[r2SCAN meta-GGA] α-quartz SiO2 [P3221], Ge on Si's site next to interstitial O, charge 0, C1 symmetry: oxygen–oxygen bond distance in the defect centre = 1.478 Å, total magnetic moment (spin contribution) = 0 Bohr magnetons